Simulation summary

| crystal | symmetry | case | functional | work function [eV] | experiment |
|---|---|---|---|---|---|
| tetragonal BCe2Pt2Rh4(103) surface | I4/mmm, tetragonal | - | r2SCAN | 3.90 | - |
| monoclinic C2Ta2Ti(10-1) surface | C2/c, monoclinic | - | r2SCAN | 4.02 | - |
| Fe4Pt | I4/mmm | (107) surface | r2SCAN | 4.53 | - |
| triclinic Ga2Mn(212) surface | P-1, triclinic | - | r2SCAN | 4.23 | - |
| FeCo3Ge | R3m | (11-20) surface | r2SCAN | 4.73 | - |
| tetragonal AlC3Th3(110) surface | P4/mmm, tetragonal | - | r2SCAN | 2.55 | - |
| tetragonal ordered Hf0.5Ti0.5Ru(110) surface | P4/mmm, tetragonal | - | r2SCAN | 4.39 | - |
| orthorhombic C4OsSc3(100) surface | Immm, orthorhombic | - | r2SCAN | 3.61 | - |
| orthorhombic B3FeTa(010) surface | Cmcm, orthorhombic | - | r2SCAN | 4.29 | - |
| Fe8Pt | I4/mmm | (101) surface | r2SCAN | 4.06 | - |
| cubic Au(331) surface | Fm-3m, cubic | - | r2SCAN | 4.99 | Au (Fm-3m): work function = 5.2 eV (clean surface, UPS) |
| orthorhombic CuGe2Pr(001) surface | Cmcm, orthorhombic | - | r2SCAN | 3.84 | - |
| FeZn | P4/mmm | (101) surface | r2SCAN | 4.71 | - |
| rhombohedral Ag6F12V(21-31) surface | R-3, rhombohedral | - | r2SCAN | 6.29 | - |
| FeCo | R-3m | (02-21) surface | r2SCAN | 4.57 | - |
| tetragonal As5Cu6Sr2(107) surface | I4/mmm, tetragonal | - | r2SCAN | 4.04 | - |
| BaCd4Ge3 | P4/mmm | (102) surface | r2SCAN | 3.76 | - |
| orthorhombic IrSiZr(112) surface | Pnma, orthorhombic | - | r2SCAN | 4.23 | - |
| VNiGe | Pnma | (112) surface | r2SCAN | 4.65 | - |
| Mn2Co3Al | P-3m1 | (10-13) surface | r2SCAN | 4.46 | - |
| CeCr2Si2C | P4/mmm | (102) surface | r2SCAN | 3.79 | - |
| orthorhombic Si3Y2Zn(110) surface | Imm2, orthorhombic | - | r2SCAN | 3.88 | - |
| orthorhombic GeTi(211) surface | Pnma, orthorhombic | - | PBEsol | 4.14 | - |
| hexagonal Mn3SiTi2(0001) surface | P63/mmc, hexagonal | - | r2SCAN | 3.94 | - |
| orthorhombic AsCoMo(100) surface | Pnma, orthorhombic | - | r2SCAN | 4.47 | - |
| rhombohedral Cu2GaSr(11-26) surface | R-3m, rhombohedral | - | r2SCAN | 3.25 | - |
| cubic Cu4MnSn(100) surface | F-43m, cubic | - | r2SCAN | 4.01 | - |
| SrAg3Sb2 | P-3m1 | (01-13) surface | r2SCAN | 4.68 | - |
| monoclinic BrNdRu(001) surface | C2/m, monoclinic | - | r2SCAN+rVV10 | 4.72 | - |
| Ni2In-type GaMnNi(10-13) surface | - | - | r2SCAN | 4.27 | - |
| Heusler AlAu2Sc(211) surface | - | - | LDA | 4.23 | - |
| orthorhombic InRh2Si(110) surface | Pnma, orthorhombic | - | r2SCAN | 4.62 | - |